Compound & Space group & Case & Method & Cell parameter a [Å] & Lattice parameter c [Å] & Calculated density [g/cm³] & Average distance from each atom to its closest neighbor [Å] & Shortest Rb nearest-neighbour distance [Å] & Longest Rb bond length in the first coordination shell [Å] \\
\hline
RbNa2SbO4 & I-42m & +1% biaxial strain in the (001) plane & r²SCAN & 6.011 & 7.572 & 3.851 & 2.130 & 2.899 & 3.129 \\